| Compound | Symmetry | Case | Method | Remark | Result |
|---|---|---|---|---|---|
| CaRhIn₄ | Pmma | indium-site zinc (next to 2 Ca, 8 In and 2 Rh), on 1 of 16 sublattice sites | PBEsol | - | N(E) within ~0.4 eV of E_F 0.314 states/eV per atom |
| MgCu₃Zn₂ | - | (10-10) film, thickness ≈ 11 Å, Pt substituted for the outermost Cu | vdW-DF2 | - | vacuum work function 4.4 eV |
| VPdNi₆ | P4/mmm | neutral vacant palladium site, simulation box of 32 atoms | r²SCAN | doubtful | N(E) within ~0.4 eV of E_F 0.960 states/eV per atom; spin polarization near E_F -49.68 %; total spin moment m_s of the cell 6.137 Bohr magnetons; maximum local spin moment 0.721 Bohr magnetons |
| CoCu₂ | P6̄m2 | (112̄0)-oriented surface, 4.9 Å slab | HSE06 | - | magnetic moment per atom 0.7 μB/atom |